Relaxed structures from a DFT study of Sb on Ga's site in InGaAs2 (P-4m2)

They can include metastable forms and reference structures, such as a clean host or a free molecule. Learned potentials proposed many of the starting structures, and made any amorphous part.

A periodic cell (As108Ga53In54Sb, charge +1, net moment 1 μB), relaxed in HSE06:
216
Lattice="12.459 -12.459 0 12.459 12.459 0 0 0 17.7673" pbc="T T T"
As 12.226 -10.372 1.481
As 4.386 2.087 1.482
As 8.301 -6.225 1.592
As 12.449 -6.218 1.593
As 16.622 -6.218 1.593
As 4.161 -2.081 1.595
As 8.311 -2.076 1.593
As 12.459 -2.07 1.594
As 16.612 -2.07 1.593
As 20.76 -2.076 1.592
As 8.371 2.079 1.581
As 12.477 2.079 1.588
As 16.594 2.079 1.588
As 20.7 2.079 1.581
As 8.312 6.234 1.592
As 12.459 6.229 1.593
As 16.612 6.229 1.593
As 12.451 10.378 1.595
Ga 14.536 -6.168 2.926
Sb 2.076 2.063 2.909
Ga 14.536 10.314 2.933
Ga 10.369 -6.222 2.961
Ga 6.242 -2.089 2.962
Ga 10.387 -2.076 2.962
Ga 14.536 -2.063 2.957
Ga 18.685 -2.076 2.962
Ga 6.354 2.074 2.992
Ga 10.424 2.073 2.963
Ga 14.536 2.072 2.961
Ga 18.647 2.073 2.963
Ga 22.717 2.074 2.991
Ga 6.243 6.237 2.961
Ga 10.387 6.223 2.962
Ga 14.536 6.208 2.957
Ga 18.684 6.223 2.962
Ga 10.37 10.37 2.962
As 10.36 -8.302 4.329
As 6.232 -4.158 4.33
As 10.38 -4.152 4.33
As 18.691 -4.152 4.33
As 14.536 -4.134 4.334
As 6.251 -0.008 4.329
As 10.392 -0.002 4.331
As 14.536 0.002 4.331
As 18.679 -0.002 4.331
As 22.82 -0.008 4.329
As 14.536 4.144 4.332
As 6.252 4.158 4.329
As 10.392 4.15 4.33
As 18.679 4.15 4.33
As 10.381 8.301 4.33
As 14.536 8.278 4.335
As 14.536 -8.182 4.423
As 2.077 -0.144 4.444
In 4.158 -4.158 5.924
In 8.306 -4.151 5.927
In 12.454 -4.146 5.923
In 16.617 -4.146 5.923
In 8.325 -0.002 5.933
In 12.464 0.001 5.928
In 16.608 0.001 5.928
In 20.745 -0.002 5.933
In 8.326 4.158 5.934
In 12.463 4.154 5.928
In 16.608 4.154 5.928
In 20.745 4.158 5.934
In 8.306 8.308 5.927
In 12.454 8.301 5.924
In 12.396 -8.304 5.963
In 4.22 -0.004 5.971
In 24.852 -0.004 5.97
In 4.216 4.155 5.964
As 12.454 -10.381 7.538
As 8.302 -6.225 7.522
As 12.454 -6.216 7.527
As 16.617 -6.216 7.527
As 4.16 -2.091 7.532
As 8.31 -2.078 7.522
As 12.461 -2.075 7.52
As 16.61 -2.075 7.52
As 20.761 -2.078 7.522
As 4.158 2.078 7.538
As 8.311 2.078 7.52
As 12.461 2.078 7.518
As 16.61 2.078 7.518
As 20.759 2.078 7.52
As 8.311 6.235 7.522
As 12.461 6.23 7.52
As 16.611 6.23 7.52
As 12.452 10.368 7.531
Ga 10.374 -6.228 8.892
Ga 14.536 -6.234 8.889
Ga 6.239 -2.087 8.894
Ga 10.387 -2.08 8.886
Ga 14.536 -2.081 8.886
Ga 18.684 -2.08 8.886
Ga 2.077 2.073 8.902
Ga 6.245 2.074 8.898
Ga 10.389 2.073 8.887
Ga 14.536 2.073 8.886
Ga 18.682 2.073 8.887
Ga 22.825 2.074 8.898
Ga 6.237 6.231 8.892
Ga 10.387 6.226 8.888
Ga 14.536 6.227 8.886
Ga 18.684 6.226 8.888
Ga 10.373 10.372 8.894
Ga 14.536 10.38 8.89
As 10.379 -8.306 10.255
As 14.535 -8.307 10.256
As 6.228 -4.158 10.256
As 10.384 -4.153 10.254
As 14.535 -4.157 10.251
As 18.687 -4.153 10.254
As 2.077 -0.004 10.256
As 6.233 -0.005 10.255
As 10.386 -0.003 10.251
As 14.536 -0.003 10.25
As 18.685 -0.003 10.251
As 22.838 -0.005 10.255
As 6.233 4.153 10.255
As 10.386 4.15 10.251
As 14.535 4.151 10.251
As 18.685 4.15 10.251
As 10.384 8.301 10.256
As 14.535 8.304 10.252
In 12.456 -8.301 11.846
In 4.151 -4.151 11.846
In 8.306 -4.152 11.84
In 12.461 -4.151 11.844
In 16.61 -4.151 11.845
In 4.157 0 11.846
In 8.312 0 11.844
In 12.461 0.002 11.844
In 16.609 0.002 11.844
In 20.759 0 11.844
In 24.914 -0.001 11.846
In 4.156 4.157 11.846
In 8.312 4.156 11.845
In 12.461 4.154 11.845
In 16.61 4.154 11.845
In 20.758 4.156 11.845
In 8.306 8.307 11.84
In 12.461 8.308 11.846
As 12.457 -10.381 13.438
As 8.296 -6.224 13.432
As 12.458 -6.226 13.439
As 16.613 -6.226 13.439
As 4.154 -2.075 13.44
As 8.314 -2.078 13.432
As 12.461 -2.075 13.437
As 16.61 -2.075 13.437
As 20.756 -2.078 13.432
As 4.154 2.078 13.438
As 8.312 2.078 13.434
As 12.46 2.078 13.437
As 16.61 2.078 13.437
As 20.759 2.078 13.434
As 8.316 6.235 13.432
As 12.461 6.232 13.437
As 16.609 6.232 13.437
As 12.458 10.384 13.44
Ga 10.37 -6.221 14.789
Ga 14.535 -6.225 14.801
Ga 6.24 -2.091 14.791
Ga 10.387 -2.079 14.802
Ga 14.536 -2.077 14.802
Ga 18.684 -2.079 14.801
Ga 2.076 2.073 14.795
Ga 6.236 2.073 14.795
Ga 10.386 2.074 14.803
Ga 14.535 2.074 14.803
Ga 18.684 2.073 14.803
Ga 22.835 2.073 14.794
Ga 6.241 6.237 14.789
Ga 10.388 6.226 14.802
Ga 14.535 6.224 14.802
Ga 18.683 6.226 14.802
Ga 10.372 10.368 14.791
Ga 14.535 10.373 14.803
As 10.354 -8.299 16.148
As 6.257 4.16 16.149
As 14.535 -8.31 16.168
As 6.23 -4.157 16.17
As 10.381 -4.154 16.169
As 14.536 -4.153 16.172
As 18.69 -4.154 16.169
As 2.076 0.002 16.171
As 6.255 -0.011 16.151
As 10.389 -0.003 16.168
As 14.535 -0.003 16.169
As 18.682 -0.003 16.167
As 22.816 -0.012 16.15
As 10.389 4.151 16.168
As 14.535 4.151 16.169
As 18.682 4.152 16.168
As 10.381 8.302 16.17
As 14.535 8.302 16.173
In 12.432 -8.246 17.714
In 16.638 -8.246 17.714
In 4.177 -0.047 17.722
In 12.434 12.412 17.721
In 8.306 -4.15 17.762
In 12.457 -4.138 17.759
In 16.614 -4.138 17.759
In 8.318 -0.005 17.763
In 12.462 0.003 17.763
In 16.608 0.003 17.762
In 20.752 -0.004 17.762
In 8.319 4.162 17.763
In 12.462 4.155 17.762
In 16.608 4.155 17.762
In 20.752 4.162 17.762
In 8.306 8.308 17.762
In 12.458 8.298 17.761
In 16.613 8.298 17.761

A periodic cell (As108Ga53In54Sb, charge +2), relaxed in HSE06:
216
Lattice="12.459 -12.459 0 12.459 12.459 0 0 0 17.7673" pbc="T T T"
In 8.295 -8.296 -0.001
In 8.317 -0.006 -0.001
In 20.754 -0.006 -0.001
In 8.316 4.163 -0.001
As 12.35 -10.383 1.507
As 4.262 2.076 1.507
As 8.301 -6.225 1.593
As 12.445 -6.21 1.59
As 16.626 -6.21 1.59
As 4.167 -2.094 1.588
As 8.311 -2.077 1.593
As 12.459 -2.068 1.595
As 16.612 -2.068 1.595
As 20.76 -2.077 1.593
As 8.316 2.079 1.586
As 12.46 2.079 1.594
As 16.61 2.079 1.594
As 20.755 2.078 1.586
As 8.311 6.234 1.593
As 12.459 6.225 1.594
As 16.612 6.225 1.594
As 12.445 10.365 1.588
Ga 14.535 -6.152 2.901
Ga 14.535 10.302 2.896
Sb 14.535 -10.38 2.965
Ga 10.366 -6.214 2.962
Ga 6.246 -2.096 2.961
Ga 10.386 -2.075 2.961
Ga 14.535 -2.065 2.956
Ga 18.685 -2.075 2.961
Ga 6.305 2.074 3.023
Ga 10.394 2.074 2.967
Ga 14.535 2.074 2.96
Ga 18.677 2.074 2.967
Ga 22.766 2.074 3.023
Ga 6.246 6.245 2.962
Ga 10.386 6.223 2.961
Ga 14.535 6.215 2.954
Ga 18.685 6.223 2.961
Ga 10.366 10.363 2.961
As 10.366 -8.293 4.334
As 6.232 -4.16 4.33
As 10.38 -4.149 4.331
As 14.535 -4.141 4.34
As 18.691 -4.149 4.331
As 6.246 -0.016 4.333
As 10.387 -0.001 4.329
As 14.535 0.002 4.331
As 18.684 -0.001 4.329
As 22.825 -0.016 4.333
As 6.246 4.166 4.333
As 10.387 4.152 4.329
As 14.535 4.15 4.33
As 18.684 4.152 4.329
As 10.38 8.299 4.33
As 14.535 8.294 4.337
As 14.535 -8.19 4.419
As 2.076 -0.114 4.412
In 4.161 -4.161 5.923
In 8.306 -4.15 5.928
In 20.765 -4.15 5.928
In 12.45 -4.137 5.925
In 16.621 -4.137 5.925
In 8.329 0 5.937
In 12.462 0.006 5.926
In 16.609 0.006 5.926
In 20.742 0 5.937
In 8.329 4.158 5.937
In 12.462 4.153 5.926
In 16.608 4.153 5.926
In 20.742 4.158 5.937
In 12.451 8.298 5.923
In 12.381 -8.306 5.983
In 4.229 0.008 5.981
In 24.841 0.008 5.981
In 4.231 4.153 5.983
As 8.303 -6.223 7.521
As 12.46 -6.208 7.528
As 16.611 -6.208 7.528
As 4.152 -2.09 7.525
As 8.308 -2.077 7.521
As 12.459 -2.069 7.52
As 16.611 -2.069 7.52
As 20.762 -2.077 7.521
As 8.311 2.079 7.522
As 12.46 2.08 7.519
As 16.61 2.08 7.519
As 20.759 2.079 7.522
As 8.309 6.235 7.521
As 12.46 6.229 7.518
As 16.611 6.229 7.518
As 12.46 10.369 7.525
As 12.455 -10.379 7.551
As 4.157 2.08 7.551
Ga 10.373 -6.228 8.892
Ga 14.535 -6.229 8.897
Ga 6.238 -2.082 8.891
Ga 10.385 -2.076 8.888
Ga 14.535 -2.075 8.886
Ga 18.686 -2.076 8.888
Ga 22.833 -2.082 8.891
Ga 2.076 2.075 8.915
Ga 6.252 2.074 8.905
Ga 10.39 2.075 8.889
Ga 14.535 2.075 8.886
Ga 18.681 2.075 8.889
Ga 22.819 2.074 8.905
Ga 6.239 6.231 8.892
Ga 10.385 6.226 8.887
Ga 14.535 6.225 8.885
Ga 18.685 6.226 8.887
Ga 14.535 10.379 8.894
As 10.378 -8.303 10.256
As 14.535 -8.303 10.26
As 6.23 -4.156 10.251
As 10.382 -4.151 10.253
As 14.535 -4.15 10.254
As 18.689 -4.151 10.253
As 2.076 -0.005 10.259
As 6.234 -0.005 10.256
As 10.385 -0.001 10.253
As 14.535 0 10.252
As 18.686 -0.001 10.253
As 22.837 -0.005 10.255
As 6.234 4.156 10.256
As 10.385 4.152 10.252
As 14.535 4.152 10.251
As 18.686 4.152 10.252
As 10.382 8.303 10.251
As 14.535 8.302 10.251
In 12.453 -8.298 11.845
In 16.617 -8.298 11.845
In 8.305 -4.151 11.845
In 12.457 -4.143 11.844
In 16.613 -4.143 11.844
In 4.158 -0.003 11.845
In 8.312 0.001 11.847
In 12.461 0.005 11.845
In 16.61 0.005 11.845
In 20.759 0.001 11.847
In 8.313 4.157 11.847
In 12.461 4.152 11.844
In 16.61 4.153 11.844
In 20.758 4.157 11.847
In 8.307 8.308 11.845
In 12.458 8.3 11.842
In 16.613 8.3 11.842
In 12.454 12.456 11.845
As 12.455 -10.38 13.431
As 8.304 -6.227 13.439
As 12.455 -6.222 13.435
As 16.616 -6.222 13.435
As 4.157 -2.08 13.434
As 8.308 -2.074 13.439
As 12.459 -2.071 13.439
As 16.612 -2.071 13.439
As 20.763 -2.074 13.439
As 4.157 2.079 13.431
As 8.308 2.079 13.439
As 12.459 2.079 13.439
As 16.612 2.079 13.439
As 20.763 2.079 13.439
As 8.308 6.232 13.439
As 12.459 6.229 13.438
As 16.612 6.229 13.438
As 12.455 10.379 13.434
Ga 10.379 -6.224 14.799
Ga 14.535 -6.209 14.785
Ga 18.691 -6.224 14.799
Ga 6.232 -2.089 14.798
Ga 10.384 -2.076 14.803
Ga 14.535 -2.071 14.801
Ga 18.687 -2.076 14.803
Ga 2.076 2.074 14.775
Ga 6.23 2.074 14.794
Ga 10.384 2.074 14.804
Ga 14.535 2.074 14.803
Ga 18.686 2.074 14.804
Ga 22.84 2.074 14.794
Ga 10.384 6.223 14.802
Ga 14.535 6.218 14.799
Ga 18.687 6.223 14.802
Ga 10.38 10.37 14.798
Ga 14.535 10.355 14.782
As 14.535 -8.303 16.14
As 2.076 -0.009 16.137
As 10.367 -8.31 16.166
As 6.233 -4.159 16.169
As 10.379 -4.152 16.17
As 18.692 -4.152 16.17
As 14.535 -4.149 16.169
As 6.245 -0.001 16.165
As 10.385 -0.001 16.172
As 14.535 0 16.172
As 18.685 -0.001 16.172
As 22.826 -0.001 16.165
As 6.245 4.149 16.166
As 14.535 4.149 16.172
As 10.385 4.15 16.172
As 18.686 4.15 16.172
As 10.379 8.3 16.169
As 14.535 8.297 16.167
In 12.464 -8.226 17.71
In 16.607 -8.226 17.71
In 4.147 -0.078 17.708
In 12.465 12.381 17.708
In 8.306 -4.151 17.762
In 12.457 -4.127 17.753
In 16.614 -4.127 17.753
In 12.461 0.006 17.764
In 16.609 0.006 17.764
In 12.462 4.15 17.763
In 16.609 4.15 17.763
In 8.306 8.308 17.762
In 12.457 8.282 17.751
In 16.614 8.282 17.751

A periodic cell (As108Ga53In54Sb, charge +2), relaxed in HSE06:
216
Lattice="12.459 -12.459 0 12.459 12.459 0 0 0 17.7673" pbc="T T T"
As 12.349 -10.384 1.506
As 4.262 2.075 1.506
As 8.301 -6.225 1.592
As 12.445 -6.21 1.589
As 16.626 -6.21 1.589
As 4.167 -2.095 1.587
As 8.311 -2.078 1.592
As 12.459 -2.069 1.594
As 16.612 -2.069 1.594
As 20.76 -2.078 1.592
As 8.316 2.078 1.584
As 12.461 2.078 1.593
As 16.61 2.078 1.593
As 20.754 2.078 1.585
As 8.311 6.234 1.592
As 12.459 6.224 1.593
As 16.612 6.224 1.593
As 12.444 10.364 1.587
Ga 14.535 -6.153 2.9
Ga 14.535 10.302 2.895
Ga 10.366 -6.215 2.96
Ga 6.246 -2.097 2.959
Ga 10.386 -2.076 2.961
Ga 14.535 -2.066 2.955
Ga 18.685 -2.076 2.961
Sb 2.076 2.078 2.962
Ga 6.305 2.073 3.021
Ga 10.394 2.073 2.966
Ga 14.535 2.074 2.96
Ga 18.677 2.073 2.966
Ga 22.765 2.073 3.022
Ga 6.246 6.244 2.96
Ga 10.386 6.223 2.96
Ga 14.535 6.214 2.953
Ga 18.685 6.222 2.96
Ga 10.366 10.362 2.96
As 10.366 -8.294 4.332
As 6.232 -4.16 4.329
As 10.38 -4.15 4.33
As 14.535 -4.142 4.339
As 18.691 -4.15 4.33
As 6.246 -0.017 4.332
As 10.387 -0.002 4.328
As 14.535 0.001 4.331
As 18.684 -0.002 4.328
As 22.825 -0.017 4.332
As 14.535 4.15 4.33
As 6.246 4.165 4.332
As 10.387 4.151 4.328
As 18.684 4.151 4.328
As 10.38 8.299 4.329
As 14.536 8.294 4.336
As 14.535 -8.191 4.418
As 2.076 -0.114 4.41
In 4.161 -4.162 5.922
In 8.306 -4.151 5.927
In 12.45 -4.138 5.924
In 16.621 -4.139 5.924
In 8.329 0 5.936
In 12.462 0.005 5.925
In 16.609 0.005 5.926
In 20.742 0 5.937
In 8.329 4.157 5.936
In 12.462 4.152 5.925
In 16.609 4.152 5.925
In 20.742 4.157 5.937
In 8.306 8.308 5.927
In 12.451 8.297 5.922
In 12.381 -8.306 5.982
In 4.229 0.007 5.979
In 24.842 0.007 5.979
In 4.231 4.153 5.982
As 12.455 -10.38 7.55
As 8.303 -6.224 7.52
As 12.46 -6.209 7.527
As 16.611 -6.209 7.527
As 4.151 -2.09 7.523
As 8.308 -2.078 7.52
As 12.459 -2.07 7.519
As 16.612 -2.07 7.519
As 20.763 -2.078 7.52
As 4.157 2.079 7.55
As 8.311 2.078 7.521
As 12.46 2.079 7.518
As 16.61 2.079 7.518
As 20.76 2.078 7.521
As 8.309 6.235 7.52
As 12.459 6.229 7.517
As 16.611 6.229 7.518
As 12.461 10.369 7.523
Ga 10.373 -6.229 8.891
Ga 14.535 -6.23 8.897
Ga 6.238 -2.082 8.89
Ga 10.385 -2.077 8.887
Ga 14.535 -2.076 8.885
Ga 18.686 -2.077 8.887
Ga 2.076 2.074 8.914
Ga 6.252 2.074 8.904
Ga 10.39 2.074 8.888
Ga 14.535 2.074 8.885
Ga 18.681 2.074 8.888
Ga 22.819 2.074 8.905
Ga 6.239 6.23 8.891
Ga 10.385 6.225 8.886
Ga 14.535 6.224 8.883
Ga 18.686 6.225 8.886
Ga 10.374 10.376 8.89
Ga 14.535 10.379 8.894
As 14.535 4.151 10.25
As 10.378 -8.304 10.255
As 14.535 -8.304 10.259
As 6.23 -4.157 10.251
As 10.382 -4.152 10.252
As 14.536 -4.151 10.252
As 18.689 -4.152 10.252
As 2.076 -0.006 10.258
As 6.234 -0.006 10.255
As 10.384 -0.001 10.252
As 14.535 -0.001 10.251
As 18.686 -0.002 10.252
As 22.837 -0.006 10.255
As 6.234 4.155 10.255
As 10.384 4.151 10.251
As 18.686 4.151 10.251
As 10.382 8.302 10.251
As 14.536 8.302 10.25
In 12.453 -8.299 11.845
In 8.305 -4.152 11.844
In 12.458 -4.144 11.843
In 16.613 -4.144 11.843
In 4.158 -0.004 11.844
In 8.312 0 11.846
In 12.461 0.004 11.844
In 16.61 0.004 11.844
In 20.759 0 11.846
In 4.158 4.16 11.845
In 8.313 4.156 11.846
In 12.461 4.152 11.843
In 16.61 4.152 11.843
In 20.758 4.156 11.846
In 8.307 8.307 11.844
In 12.458 8.3 11.841
In 16.613 8.3 11.841
In 12.454 12.455 11.844
As 12.455 -10.381 13.431
As 8.304 -6.227 13.438
As 12.455 -6.223 13.435
As 16.616 -6.223 13.435
As 4.157 -2.081 13.433
As 8.308 -2.075 13.438
As 12.459 -2.071 13.438
As 16.612 -2.072 13.438
As 20.763 -2.075 13.438
As 4.157 2.078 13.431
As 8.308 2.078 13.438
As 12.459 2.078 13.438
As 16.612 2.078 13.438
As 20.763 2.078 13.438
As 8.308 6.232 13.438
As 12.459 6.228 13.437
As 16.612 6.228 13.437
As 12.455 10.378 13.433
Ga 10.379 -6.224 14.798
Ga 14.535 -6.209 14.784
Ga 6.232 -2.09 14.797
Ga 10.384 -2.077 14.802
Ga 14.535 -2.071 14.8
Ga 18.687 -2.077 14.802
Ga 2.076 2.073 14.774
Ga 6.231 2.073 14.794
Ga 10.385 2.073 14.803
Ga 14.535 2.073 14.802
Ga 18.686 2.073 14.803
Ga 22.84 2.073 14.794
Ga 6.233 6.235 14.798
Ga 10.384 6.222 14.801
Ga 14.535 6.217 14.798
Ga 18.687 6.222 14.801
Ga 10.38 10.369 14.797
Ga 14.535 10.354 14.782
As 14.535 -8.304 16.139
As 2.076 -0.009 16.137
As 10.366 -8.31 16.164
As 6.233 -4.16 16.168
As 10.379 -4.153 16.169
As 18.692 -4.153 16.169
As 14.535 -4.149 16.168
As 6.246 -0.002 16.164
As 10.386 -0.002 16.171
As 14.535 0 16.171
As 18.685 -0.002 16.171
As 22.825 -0.002 16.164
As 6.245 4.149 16.165
As 10.386 4.149 16.171
As 14.535 4.148 16.171
As 18.685 4.149 16.171
As 10.379 8.3 16.168
As 14.535 8.296 16.167
In 12.463 -8.227 17.708
In 16.607 -8.227 17.708
In 4.147 -0.079 17.707
In 12.457 8.281 17.75
In 16.614 8.281 17.75
In 12.464 12.381 17.707
In 8.295 -8.297 17.765
In 8.306 -4.152 17.761
In 12.457 -4.127 17.752
In 16.614 -4.127 17.752
In 8.317 -0.007 17.765
In 12.462 0.006 17.763
In 16.609 0.006 17.763
In 20.754 -0.007 17.765
In 12.462 4.149 17.763
In 16.609 4.149 17.762
In 8.317 4.162 17.765
In 8.306 8.307 17.761
